Calculated properties

At the r2SCAN+rVV10 shifted to the HSE06 gap level, Cl₆LiRbRe (space group P-31c) shows a direct optical absorption onset E_onset at 1 μm⁻¹ of 3.23 eV, a theoretical excess of the optical onset over the energy gap of 0.11 eV, a direct optical absorption onset E_onset at 10 μm⁻¹ of 4.62 eV, a direct optical absorption coefficient α at λ = 589 nm of 0.00 per μm and an ideal solar cell efficiency for a 0.5 μm thick absorber with direct absorption only of 1.6 %. At the r2SCAN+U shifted to the HSE06 gap level, Cs₂FeLi₃O₄ (space group Ibam) shows a direct optical absorption onset E_onset at 1 μm⁻¹ of 4.33 eV, a theoretical excess of the optical onset over the energy gap of 0.45 eV, a direct optical absorption onset E_onset at 10 μm⁻¹ of 5.00 eV, a direct optical absorption coefficient α at λ = 589 nm of 0.00 per μm and an ideal solar cell efficiency for a 0.5 μm thick absorber with direct absorption only of 0.0 %. According to r2SCAN shifted to the HSE06 gap, CaGa₃LaO₇ (space group P2₁) has a direct optical absorption onset E_onset at 1 μm⁻¹ of 5.05 eV, a theoretical excess of the optical onset over the energy gap of 0.04 eV, a direct optical absorption onset E_onset at 10 μm⁻¹ of 5.90 eV, a direct optical absorption coefficient α at λ = 589 nm of 0.00 per μm and an ideal solar cell efficiency for a 0.5 μm thick absorber with direct absorption only of 0.0 %. At the r2SCAN shifted to the HSE06 gap level, Cd₃O₁₀Se₃ (space group P2₁) shows a direct optical absorption onset E_onset at 1 μm⁻¹ of 5.13 eV, a theoretical excess of the optical onset over the energy gap of 0.16 eV, a direct optical absorption onset E_onset at 10 μm⁻¹ of 5.47 eV, a direct optical absorption coefficient α at λ = 589 nm of 0.00 per μm and an ideal solar cell efficiency for a 0.5 μm thick absorber with direct absorption only of 0.0 %. According to r2SCAN+U shifted to the HSE06 gap, CrPO4 (space group Imma) has a direct optical absorption onset E_onset at 1 μm⁻¹ of 4.51 eV, a theoretical excess of the optical onset over the energy gap of 0.05 eV, a direct optical absorption onset E_onset at 10 μm⁻¹ of 5.51 eV, a direct optical absorption coefficient α at λ = 589 nm of 0.00 per μm and an ideal solar cell efficiency for a 0.5 μm thick absorber with direct absorption only of 0.0 %. According to r2SCAN+rVV10 shifted to the HSE06 gap, Cs2Hg3Br8 (space group C2/m) has a direct optical absorption onset E_onset at 1 μm⁻¹ of 3.77 eV, a theoretical excess of the optical onset over the energy gap of 0.15 eV, a direct optical absorption onset E_onset at 10 μm⁻¹ of 4.07 eV, a direct optical absorption coefficient α at λ = 589 nm of 0.00 per μm and an ideal solar cell efficiency for a 0.5 μm thick absorber with direct absorption only of 0.3 %. According to r2SCAN shifted to the HSE06 gap, CdO₆Rb₂Se₂ (space group R-3m) has a direct optical absorption onset E_onset at 1 μm⁻¹ of 5.79 eV, a theoretical excess of the optical onset over the energy gap of 0.35 eV, a direct optical absorption onset E_onset at 10 μm⁻¹ of 5.86 eV, a direct optical absorption coefficient α at λ = 589 nm of 0.00 per μm and an ideal solar cell efficiency for a 0.5 μm thick absorber with direct absorption only of 0.0 %. At the r2SCAN+U shifted to the HSE06 gap level, AcUZrO6 (space group P-31c) shows a direct optical absorption onset E_onset at 1 μm⁻¹ of 3.97 eV, a theoretical excess of the optical onset over the energy gap of 0.16 eV, a direct optical absorption onset E_onset at 10 μm⁻¹ of 5.63 eV, a direct optical absorption coefficient α at λ = 589 nm of 0.00 per μm and an ideal solar cell efficiency for a 0.5 μm thick absorber with direct absorption only of 0.1 %. At the r2SCAN shifted to the HSE06 gap with spin–orbit coupling level, FrPaF6 (space group R-3) shows a direct optical absorption onset E_onset at 1 μm⁻¹ of 6.97 eV, a theoretical excess of the optical onset over the energy gap of 0.72 eV, a direct optical absorption onset E_onset at 10 μm⁻¹ of 7.74 eV, a direct optical absorption coefficient α at λ = 589 nm of 0.00 per μm and an ideal solar cell efficiency for a 0.5 μm thick absorber with direct absorption only of 0.0 %. According to r2SCAN shifted to the HSE06 gap, BaGaO₅Ta (space group C2/c) has a direct optical absorption onset E_onset at 1 μm⁻¹ of 5.38 eV, a theoretical excess of the optical onset over the energy gap of 0.34 eV, a direct optical absorption onset E_onset at 10 μm⁻¹ of 5.80 eV, a direct optical absorption coefficient α at λ = 589 nm of 0.00 per μm and an ideal solar cell efficiency for a 0.5 μm thick absorber with direct absorption only of 0.0 %. At the r2SCAN+rVV10 shifted to the HSE06 gap level, Cl₆CsIn₂Tl₃ (space group C2/m) shows a direct optical absorption onset E_onset at 1 μm⁻¹ of 3.10 eV, a theoretical excess of the optical onset over the energy gap of 0.02 eV, a direct optical absorption onset E_onset at 10 μm⁻¹ of 3.77 eV, a direct optical absorption coefficient α at λ = 589 nm of 0.00 per μm and an ideal solar cell efficiency for a 0.5 μm thick absorber with direct absorption only of 3.5 %. At the r2SCAN+rVV10 shifted to the HSE06 gap level, Br₂I₄K₂Th (space group C2/m) shows a direct optical absorption onset E_onset at 1 μm⁻¹ of 4.20 eV, a theoretical excess of the optical onset over the energy gap of 0.20 eV, a direct optical absorption onset E_onset at 10 μm⁻¹ of 4.34 eV, a direct optical absorption coefficient α at λ = 589 nm of 0.00 per μm and an ideal solar cell efficiency for a 0.5 μm thick absorber with direct absorption only of 0.0 %. At the r2SCAN+U shifted to the HSE06 gap level, huntite-type B₄Fe₃NdO₁₂ (remark: 4f levels left out) shows a direct optical absorption onset E_onset at 1 μm⁻¹ of 3.84 eV, a theoretical excess of the optical onset over the energy gap of 0.11 eV, a direct optical absorption onset E_onset at 10 μm⁻¹ of 4.19 eV, a direct optical absorption coefficient α at λ = 589 nm of 0.00 per μm and an ideal solar cell efficiency for a 0.5 μm thick absorber with direct absorption only of 0.2 %. At the r2SCAN shifted to the HSE06 gap level, AgF₆MgZn (space group C2/c) shows a direct optical absorption onset E_onset at 1 μm⁻¹ of 2.79 eV, a theoretical excess of the optical onset over the energy gap of 0.05 eV, a direct optical absorption onset E_onset at 10 μm⁻¹ of 2.87 eV, a direct optical absorption coefficient α at λ = 589 nm of 0.00 per μm and an ideal solar cell efficiency for a 0.5 μm thick absorber with direct absorption only of 7.1 %. At the r2SCAN+rVV10 shifted to the HSE06 gap level, C₁₂H₃₂O₂₂Yb₂ (space group P-1) shows a direct optical absorption onset E_onset at 1 μm⁻¹ of 4.90 eV, a theoretical excess of the optical onset over the energy gap of 0.00 eV, a direct optical absorption onset E_onset at 10 μm⁻¹ of 9.89 eV, a direct optical absorption coefficient α at λ = 589 nm of 0.00 per μm and an ideal solar cell efficiency for a 0.5 μm thick absorber with direct absorption only of 0.0 %. At the r2SCAN shifted to the HSE06 gap level, Cr₂InNa₃S₆ (space group C2/m) shows a direct optical absorption onset E_onset at 1 μm⁻¹ of 2.89 eV, a theoretical excess of the optical onset over the energy gap of 0.21 eV, a direct optical absorption onset E_onset at 10 μm⁻¹ of 3.10 eV, a direct optical absorption coefficient α at λ = 589 nm of 0.00 per μm and an ideal solar cell efficiency for a 0.5 μm thick absorber with direct absorption only of 5.4 %.